Within HISS, the vacancy–tin complex (V_Ga–Sn_Ga) in InGaZnO4 (P2/m) (with its cations ordered, net spin 1 μB at charge -1 and 0 μB at charge -2) (remark: one charge is never the lowest (negative U)) is found to have a mass-weighted structural difference ΔQ = (Σ m_i ΔR_i²)^½ between charge states -1 and -2 of 3.68 amu^½ Å and a ΔR_max between charge states -1 and -2 of 0.23 Å.
Within HSE06, a ruthenium atom occupying a tin lattice site (Ru_Sn) in rutile SnO2 (net spin 3 μB at charge +1 and 2 μB at charge 0) is found to have a mass-weighted structural difference ΔQ = (Σ m_i ΔR_i²)^½ between charge states +1 and 0 of 1.44 amu^½ Å and a ΔR_max between charge states +1 and 0 of 0.07 Å.
C on O's site in MgO (Fm-3m) (net spin 1 μB at charge +3 and 2 μB at charge +2, in a metastable form at charge +3) was studied in HSE06 (remark: it has rearranged away from the named sites; one charge is never the lowest (negative U)), where its mass-weighted structural difference ΔQ = (Σ m_i ΔR_i²)^½ between charge states +3 and +2 equals 5.60 amu^½ Å and its ΔR_max between charge states +3 and +2 equals 1.05 Å.
Se on N's site in wurtzite AlN (P63mc) (net spin 0 μB at charge +1 and 1 μB at charge 0) was studied in HSE06, where its mass-weighted structural difference ΔQ = (Σ m_i ΔR_i²)^½ between charge states +1 and 0 equals 2.04 amu^½ Å and its ΔR_max between charge states +1 and 0 equals 0.20 Å.
Within HSE06, O_i point defect near the interface of a-HfO2 on a-Al2O3 (3.1 Å into the amorphous HfO2 from interface 1, bonded to 2 Hf + 1 O at charge +2, bonded to 3 Hf at charge -2) (remark: one site in one model; the glass itself may hold the carrier; includes a wider rearrangement of the stack; the defect moves or rebonds away from this site; not converged with the cell's size; this method missed its lab check; includes rebonding) is found to have a mass-weighted atomic displacement on charge capture or emission, ΔQ (+2/0) of 29.2 amu^½ Å.
Within HSE06, N on O's site near the interface of amorphous SiO2 on amorphous InGaZnO4 (0.3 Å into the amorphous SiO2 from interface 1, at a site bonded to 1 In + 1 Si + 1 Zn) (remark: one site in one model; a metastable level; a nearby site is lower; a lower state of another sort isn't counted; includes a wider rearrangement of the stack; not converged with the cell's size; an unsure charge correction; its depth differs with its charge; this method missed its lab check; includes rebonding) is found to have a mass-weighted atomic displacement on charge capture or emission, ΔQ (+4/+3) of 28.5 amu^½ Å.
Within HSE06, interstitial O near the SiO2 interfaces with the +c and −c polar faces of 4H-SiC (interface model 3) (1.0 Å into the amorphous SiO2 from interface 1, the Si face, (0001), of 4H-SiC against SiO2, bonded to 2 Si at charge 0, bonded to 2 Si at charge -2) (remark: one site in one model; one charge is only metastable; the defect moves or rebonds away from this site; this method missed its lab check; includes rebonding) is found to have a mass-weighted atomic displacement on charge capture or emission, ΔQ (0/-2) of 6.7 amu^½ Å.
Within HISS, vanadium (V, which isn't a vacancy) on Si's site next to a vacancy of Si in 4H-SiC (P63mc) (on the hexagonal site of Si and the quasi-cubic site of Si, net spin 1 μB at charge 0 and 2 μB at charge -1) (remark: the same atoms are lower as another defect; the spin is unsure; may be a broken-symmetry spin state) is found to have a mass-weighted structural difference ΔQ = (Σ m_i ΔR_i²)^½ between charge states 0 and -1 of 0.79 amu^½ Å and a ΔR_max between charge states 0 and -1 of 0.07 Å.
Within r²SCAN, the oxygen–boron complex (O_N–B_Si) in beta-Si3N4 (P6_3/m) (on the N site with 3 Si neighbours at a mean 1.73 Å, net spin 0 μB at charge 0 and 1 μB at charge -1) (remark: one charge is never the lowest (negative U)) is found to have a mass-weighted structural difference ΔQ = (Σ m_i ΔR_i²)^½ between charge states 0 and -1 of 1.38 amu^½ Å and a ΔR_max between charge states 0 and -1 of 0.35 Å.
Within r²SCAN, Co on Ti's site in anatase TiO2 (I41/amd) (net spin 3 μB at charge +2 and 2 μB at charge +1, in a metastable form at charge +2) (remark: the same atoms are lower as another defect) is found to have a mass-weighted structural difference ΔQ = (Σ m_i ΔR_i²)^½ between charge states +2 and +1 of 1.64 amu^½ Å and a ΔR_max between charge states +2 and +1 of 0.11 Å.
Within HISS, the hydrogen–gallium complex (H_i–Ga_Al) in alpha-Al2O3 (net spin 1 μB at charge 0 and 0 μB at charge -1) (remark: one charge is never the lowest (negative U)) is found to have a mass-weighted structural difference ΔQ = (Σ m_i ΔR_i²)^½ between charge states 0 and -1 of 3.09 amu^½ Å and a ΔR_max between charge states 0 and -1 of 0.29 Å.
Within HISS, the vacancy–indium complex (V_O–In_Zn) in ZnO (net spin 0 μB at charge +3 and 1 μB at charge +2, in a metastable form at charge +2) (remark: one charge is never the lowest (negative U); the pair isn't bound at some charges) is found to have a mass-weighted structural difference ΔQ = (Σ m_i ΔR_i²)^½ between charge states +3 and +2 of 10.20 amu^½ Å and a ΔR_max between charge states +3 and +2 of 0.87 Å.
The vacancy–barium complex (V_O–Ba_Hf) in baddeleyite-type HfO2 (on the O site with 3 Hf neighbours at a mean 2.08 Å, net spin 1 μB at charge -1 and 0 μB at charge -2) was studied in DD-r2SCAN, where its mass-weighted structural difference ΔQ = (Σ m_i ΔR_i²)^½ between charge states -1 and -2 equals 3.02 amu^½ Å and its ΔR_max between charge states -1 and -2 equals 0.16 Å.
Within r²SCAN, the vacancy–zirconium complex (V_Si–Zr_Si) in alpha-quartz SiO2 (net spin 1 μB at charge +1 and 0 μB at charge 0) is found to have a mass-weighted structural difference ΔQ = (Σ m_i ΔR_i²)^½ between charge states +1 and 0 of 4.06 amu^½ Å and a ΔR_max between charge states +1 and 0 of 0.26 Å.
A bismuth atom occupying an yttrium lattice site (Bi_Y) in cubic Y2O3 (on the Y site with 6 O neighbours at a mean 2.28 Å, net spin 1 μB at charge +1 and 0 μB at charge 0) was studied in HSE06 (remark: one charge is never the lowest (negative U)), where its mass-weighted structural difference ΔQ = (Σ m_i ΔR_i²)^½ between charge states +1 and 0 equals 1.50 amu^½ Å and its ΔR_max between charge states +1 and 0 equals 0.12 Å.
A copper atom occupying a zirconium lattice site (Cu_Zr) in monoclinic ZrO2 (P2_1/c) (net spin 1 μB at charge 0 and 0 μB at charge -1) was studied in HSE06 (remark: the spin is unsure), where its mass-weighted structural difference ΔQ = (Σ m_i ΔR_i²)^½ between charge states 0 and -1 equals 2.80 amu^½ Å and its ΔR_max between charge states 0 and -1 equals 0.22 Å.
Within HSE06, a germanium vacancy (V_Ge) in the vicinity of the Ge(001)-HfO2 interface (1.8 Å into the Ge from interface 1, the upper (001) face of Ge against HfO2, at a site bonded to 4 Ge) (remark: one site in one model; one charge is only metastable; the defect moves or rebonds away from this site; includes a wider rearrangement of the stack; not converged with the cell's size; this method missed its lab check; includes rebonding) is found to have a mass-weighted atomic displacement on charge capture or emission, ΔQ (+2/-2) of 32.2 amu^½ Å.
A rhenium atom occupying a titanium lattice site (Re_Ti) in tetragonal SrTiO3 (I4/mcm) (net spin 2 μB at charge +1 and 3 μB at charge 0) was studied in DD-r2SCAN (remark: depends on the cell's size; may include a distortion of the host itself), where its mass-weighted structural difference ΔQ = (Σ m_i ΔR_i²)^½ between charge states +1 and 0 equals 1.61 amu^½ Å and its ΔR_max between charge states +1 and 0 equals 0.08 Å.
Interstitial N in HfZrO4 (Pc) (net spin 0 μB at charge +1 and 1 μB at charge 0) was studied in HISS, where its mass-weighted structural difference ΔQ = (Σ m_i ΔR_i²)^½ between charge states +1 and 0 equals 4.93 amu^½ Å and its ΔR_max between charge states +1 and 0 equals 0.65 Å.
Within DD-r2SCAN, Mn on Ga's site next to S on N's site in wurtzite GaN (P63mc) (net spin 3 μB at charge +2 and 4 μB at charge +1) (remark: the pair isn't bound at some charges) is found to have a mass-weighted structural difference ΔQ = (Σ m_i ΔR_i²)^½ between charge states +2 and +1 of 1.56 amu^½ Å and a ΔR_max between charge states +2 and +1 of 0.15 Å.
The vacancy–gallium complex (V_Ge–Ga_Si) in zinc-blende Si0.5Ge0.5 (an ordered alloy, net spin 0 μB at charge +1 and 1 μB at charge 0) was studied in HSE06 (remark: the same atoms are lower as another defect), where its mass-weighted structural difference ΔQ = (Σ m_i ΔR_i²)^½ between charge states +1 and 0 equals 3.87 amu^½ Å and its ΔR_max between charge states +1 and 0 equals 0.31 Å.
Within HSE06, Si on Ge's site next to interstitial H in diamond-cubic Ge (Fd-3m) (net spin 0 μB at charge +1 and 1 μB at charge 0) (remark: one charge is never the lowest (negative U)) is found to have a mass-weighted structural difference ΔQ = (Σ m_i ΔR_i²)^½ between charge states +1 and 0 of 1.15 amu^½ Å and a ΔR_max between charge states +1 and 0 of 0.04 Å.
A vanadium atom occupying a lanthanum lattice site in hexagonal La2O3 (net spin 1 μB at charge +1 and 2 μB at charge 0) was studied in HISS, where its mass-weighted structural difference ΔQ = (Σ m_i ΔR_i²)^½ between charge states +1 and 0 equals 2.49 amu^½ Å and its ΔR_max between charge states +1 and 0 equals 0.15 Å.
S substituting for O near the interface of amorphous HfO2 on single-layer WS2 (3.0 Å into the amorphous HfO2 from interface 1, at a site bonded to 3 Hf) was studied in HSE06+D3(BJ) (remark: one site in one model; one charge is only metastable; includes a wider rearrangement of the stack; not converged with the cell's size; this method missed its lab check; includes rebonding), where its mass-weighted atomic displacement on charge capture or emission, ΔQ (+2/+1) equals 29.1 amu^½ Å.
N_i point defect near the interface of a-Al2O3 on a-InGaZnO4 (1.1 Å into the amorphous InGaZnO4 from interface 1, bonded to 1 Ga + 2 O at charge +3, bonded to 1 Al + 1 Ga + 1 O + 1 Zn at charge -1) was studied in HSE06 (remark: one site in one model; a metastable level; the glass itself may hold the carrier; not converged with the cell's size; this method missed its lab check; includes rebonding), where its mass-weighted atomic displacement on charge capture or emission, ΔQ (+3/+2) equals 22.2 amu^½ Å.
Within DD-r2SCAN, Al on Si's site next to B on Si's site in diamond cubic Si (Fd-3m) (net spin 1 μB at charge -1 and 0 μB at charge -2) (remark: the pair isn't bound at some charges) is found to have a mass-weighted structural difference ΔQ = (Σ m_i ΔR_i²)^½ between charge states -1 and -2 of 0.92 amu^½ Å and a ΔR_max between charge states -1 and -2 of 0.10 Å.
Within DD-r2SCAN, vanadium (V, which isn't a vacancy) on Hf's site in HfSiO4 (I41/amd) (net spin 1 μB at charge 0 and 2 μB at charge -1) is found to have a mass-weighted structural difference ΔQ = (Σ m_i ΔR_i²)^½ between charge states 0 and -1 of 2.50 amu^½ Å and a ΔR_max between charge states 0 and -1 of 0.34 Å.
Within HSE06, a tantalum atom occupying an indium lattice site (Ta_In) in InP (net spin 0 μB at charge +2 and 1 μB at charge +1) is found to have a mass-weighted structural difference ΔQ = (Σ m_i ΔR_i²)^½ between charge states +2 and +1 of 1.51 amu^½ Å and a ΔR_max between charge states +2 and +1 of 0.04 Å.
Within HSE06, interstitial H near the interface of SiO2 on Si(001) (1.2 Å into the Si from interface 1, bonded to 2 Si at charge +1, bonded to 1 Si at charge -1) (remark: one site in one model; this method missed its lab check; includes rebonding) is found to have a mass-weighted atomic displacement on charge capture or emission, ΔQ (+1/-1) of 5.3 amu^½ Å.
Within HSE06, an interstitial H atom close to the interface of HfO2/SiO2 with Si0.75Ge0.25(001) pseudomorphically strained to Si (1.3 Å into the amorphous SiO2 from interface 1, the upper (001) face of Si0.75Ge0.25 against SiO2, bonded to 1 Si at charge +1, bonded to 1 Si at charge -1) (remark: one site in one model; one charge is only metastable; its rebonding leaves an atom further out short of a bond; not converged with the cell's size; this method missed its lab check; includes rebonding) is found to have a mass-weighted atomic displacement on charge capture or emission, ΔQ (+1/-1) of 18.7 amu^½ Å.
Within HSE06, interstitial H near the interface of amorphous Al2O3 on amorphous Si3N4 (4.6 Å into the amorphous Al2O3 from interface 1, bonded to 1 O at charge +1, bonded to 1 Al at charge -1) (remark: one site in one model; a metastable level; the H stays a proton, with its electrons on the stack's own atoms; its depth differs with its charge; this method missed its lab check; includes rebonding) is found to have a mass-weighted atomic displacement on charge capture or emission, ΔQ (+1/0) of 7.7 amu^½ Å.
Within DD-r2SCAN, an osmium atom occupying a gallium lattice site (Os_Ga) in monoclinic Ga2O3 (on the Ga site with 6 O neighbours at a mean 2.00 Å, net spin 2 μB at charge +1 and 1 μB at charge 0) is found to have a mass-weighted structural difference ΔQ = (Σ m_i ΔR_i²)^½ between charge states +1 and 0 of 1.27 amu^½ Å and a ΔR_max between charge states +1 and 0 of 0.10 Å.